Simulation summary

r2SCAN molecular dynamics predicts that one impact of a neutral 5 eV Cl atom on bare (0001) face of Ru (incidence along the surface normal, impact parameter 0.77 Å with respect to first-layer Ru and 1.30 Å with respect to Ru at 2.0 Å depth, surface temperature 0 K, depth counted downward from the top host atom) (remark: the total energy wasn't well conserved; one trajectory, not a mean) has a kinetic energy of the projectile at t = 1.3 fs of 6.88 eV, a kinetic energy of the projectile at t = 11.3 fs of 7.95 eV, a kinetic energy of the projectile at t = 20.7 fs of 8.35 eV, a kinetic energy of the projectile at t = 31.6 fs of 2.26 eV, a kinetic energy of the projectile at t = 33.6 fs of 1.77 eV and a kinetic energy of the projectile at t = 48.2 fs of 4.24 eV.

LDA predicts that O-deficient, Pr-doped monoclinic ZrO$_{2}$ (P21/c), 6.25% of cation sites holding Pr and 1.56% of O sites empty for charge neutrality (fully relaxed, single Zr$_{30}$Pr$_{2}$O$_{63}$ SQS) (remark: not checked against measurements) has a ΔE vs. Pca2_1 of -16.6 meV per formula unit.

HSE06//r2SCAN+rVV10 gives a single germanium adatom supported on monolayer ZrS$_{2}$ in the 1T phase (remark: the same calculation in r2SCAN+rVV10 missed its lab check on barriers; the program warned about an electronic state; may depend on the cell and k-mesh) a hopping barrier along the easiest diffusion direction of 0.539 eV.

LAK on r2SCAN geometries predicts that a Zn atom (bonded to 4 O at 1.93 to 2.03 Å) in amorphous In-Zn oxide (In:Zn = 1:2) (defect-free, quenched sample 3) (remark: such values missed their lab check; a learned potential made the glass) has a ⁶⁷Zn quadrupolar coupling constant C_Q of 25.5 MHz.

rev-vdW-DF2 gives the band of the wag of NH2 bonded to Si (one mode per cell) at the reacting site before the step N-Hf(NH2)(NMe2)2* + NH3 → N-Hf(NH2)2(NMe2)* + HNMe2 (earlier: Hf(NMe2)4 binds at N-H and loses NMe2 as HNMe2, then NH3 replaces the grafted group's NMe2 with NH2, releasing HNMe2) on (0001)-oriented β-Si$_{3}$N$_{4}$ with 6.0 NH$_{2}$ and 6.0 NH surface species per nm² (1.5 nm² surface cell) (remark: such values missed their lab check in r2SCAN+rVV10; less sure, as it couples to atoms that were held) a vibrational frequency in the harmonic approximation of 710 cm-1.

G₀W₀@r2SCAN + r2SCAN relaxation energies predicts that Sb incorporated on the Al sublattice in luzonite-type Ga$_{0.75}$Al$_{0.25}$As (alloy with an ordered atomic arrangement) (remark: not converged with the cell's size; not checked against measurements) has a (2+/+) charge transition level above the VBM of 0.94 eV and a (+/0) charge transition level above the VBM of 1.35 eV.

r2SCAN molecular dynamics gives the recoil ejection of OH from the surface of rearranged form of amorphous Al2O3 with OH (kick along the outward normal to the group OH as a whole, which has 1 O-Al bond to the surface and whose O lies 0.41 Å below the highest atom, 1.11 nm² cell at 0 K, one trajectory after a recoil of 7.591 eV) (remark: a learned potential made the glass) a normal kinetic energy of OH at 5.96 fs of 6.32 eV, a normal kinetic energy of OH at 12.73 fs of 4.38 eV, a normal kinetic energy of OH at 20.79 fs of 2.78 eV, a normal kinetic energy of OH at 29.79 fs of 1.77 eV, a normal kinetic energy of OH at 43.29 fs of 1.07 eV and a normal kinetic energy of OH at 58.29 fs of 0.74 eV.

ωB97M-V/SMD//B3LYP-D4 with 12 explicit outer waters predicts that the aqueous ligand substitution [MoO$_{2}$(C$_{6}$H$_{5}$O$_{2}$)$_{2}$] + C$_{6}$H$_{6}$O$_{2}$ → [MoO(C$_{6}$H$_{4}$O$_{2}$)(C$_{6}$H$_{5}$O$_{2}$)$_{2}$] + H$_{2}$O (ligand, in any protonation state: catecholate) (remark: not checked against measurements, and ωB97M-V/SMD's mean absolute error on binding constants is 2.5 log units) has a log10 equilibrium constant (25 °C) of -8.7 and a Δ$_{r}$G⦵(25 °C) of 49.8 kJ/mol.

ωB97X-D3(BJ) gives gaseous Mo(PH2)Cl4 an electric dipole moment of 2.21 D.

r2SCAN ΔSCF on r2SCAN+rVV10 geometries gives a surface Al atom (bonded to 3 N, and to N of the adsorbate; 0.1 Å above the adsorbate-free surface's top heavy atom; one of 3 alike) beside reacted ZrCp(NMe2)3 (split into C9H17N2Zr (on Al and N) and C2H6N (on Al)) on bare AlN(10-10) (coverage 0.59 per nm²) (remark: its lab check passed, but had no case like this; other products may be lower) a XPS chemical shift of Al 2p3/2 from the substrate component of 0.01 eV, a ΔBE_initial(Al 2p3/2) vs. substrate peak of -0.04 eV and a final-state component of the Al 2p3/2 CLS (referenced to the substrate line) of 0.05 eV.

a mean-field microkinetic model on r2SCAN+rVV10//rev-vdW-DF2 (worse than guessing on published processes) predicts that thermal ALD of Mo$_{3}$Si on Si-terminated Mo$_{3}$Si(110) using Mo(C$_{6}$H$_{6}$)$_{2}$ and then SiH$_{3}$Cl (doses: 10 Pa for 2 s then 100 Pa for 10 s, with 5 s purges) (remark: this model missed its lab check; the model has no sink for the precursor's carbon, so any that stays limits growth; no growth of Mo3Si; that may be false, as this functional puts deposition too far uphill; the lack of growth may be false, as a ligand can't leave in the model) has a net Mo atom uptake per ALD cycle at 100 °C of 0.00 atoms/nm² and a net Si atom uptake per ALD cycle at 100 °C of 0.00 atoms/nm².

LAK on r2SCAN geometries predicts that an O atom (bonded to 1 In and 2 Ga; 3.63 Å from the defect) at two interstitial H from a split H2 (charge 0; as one H on metal and a hydroxyl; the metals nearest to either H are Zn at 1.6 Å, Zn at 1.9 Å, Ga at 2.3 Å, Zn at 2.5 Å and In at 2.7 Å) in non-crystalline In–Ga–Zn oxide with [In]:[Ga]:[Zn] = 3:1:2 (remark: such values missed their lab check; a learned potential made the glass; includes a lasting rearrangement of the glass) has a C_Q(¹⁷O) of 5.25 MHz.

HSE06 predicts that a silicon vacancy (V_Si) in the vicinity of the Si(001)-Si$_{3}$N$_{4}$ interface (depth 2.5 Å in Si (interface 1), site coordinated by 4 Si) (remark: one site in one model; includes a wider rearrangement of the stack; the carrier is trapped on other atoms nearby; its rebonding leaves an atom further out short of a bond; not converged with the cell's size; this method missed its lab check) has a U_eff (q = 0) of 0.22 eV and a U_eff (q = -1) of 0.35 eV.

RPA@PBEsol//r2SCAN+rVV10 gives the reaction 1/2 H2(g) → H(surface) on 4H-SiC(000-1) surface with every top C atom bearing one H, once 4.1 H/nm² have been adsorbed (0.98 nm² supercell) (remark: r2SCAN+rVV10 missed its lab check on metals; a rebuilt layer, which a real surface needn't reach; on the hexagonally stacked one of this polytype's two terraces) a mean ΔE$_{rxn}$ from zero up to this coverage of 0.41 eV.

DLPNO-CCSD(T)/CBS//B3LYP-D4 plus ωB97M-V/SMD solvation predicts that the reaction of H₃O⁺(aq) with the AlP model cluster AlCl₂(H₂O)-PH₂ that hydrolyzes the Al–P bond (3 extra explicit H2O, [etchant] = 1 M, hydrolysis pathway) (remark: this method missed its lab check; the change with temperature is unreliable; the metal has fewer neighbors than in many solids, so may react far more easily than its film; the metal may hold too few waters; ωB97M-V's barriers on metals are below measured ones) has a lg(k/s⁻¹) per bond from Eyring theory at 80 °C and c(etchant) = 1 mol/L of 4.2 and a lg(k/s⁻¹) per bond from Eyring theory at 160 °C and c(etchant) = 1 mol/L of 3.8.

transition-state theory on r2SCAN+rVV10 gives the etch step (*O)3Si(OH) + HCl(g) → (*O)2SiCl(OH) + *OH (HCl breaking the Si-O back bond) on amorphous SiO$_{2}$ surface with 1.4 free OH/nm² (reaction site: Si, initial bonds to O: 1.62, 1.63, 1.65 and 1.66 Å, bond broken: 1.66 Å, cell area: 1.45 nm²) (remark: this method missed its lab check on barriers; one patch of a glass that a learned potential made; one site of one small amorphous model; the surface is metastable, as it has a lower form) a log10 of the reaction rate per free site in s⁻¹ from the gas phase at 1 Torr and 25 °C of -5.7, a log10 of the reaction rate per free site in s⁻¹ from the gas phase at 1 Torr and 250 °C of -2.2, a log10 of the reaction rate per free site in s⁻¹ from the gas phase at 1 Torr and 600 °C of -0.3, a log10 of the elementary-step rate constant in s⁻¹ from the adsorbed state at T = 25 °C of -1.6, a log10 of the elementary-step rate constant in s⁻¹ from the adsorbed state at T = 250 °C of 4.4 and a log10 of the elementary-step rate constant in s⁻¹ from the adsorbed state at T = 600 °C of 7.5.